Calculated properties

Zn5CdS2SeTe3 in Cm by revPBE0 (remark: doubtful: it includes the strain energy of another functional's geometry) → E_mix (ref. Cd6S2SeTe3 and Zn6S2SeTe3, both Cm) -5.953 meV atom⁻¹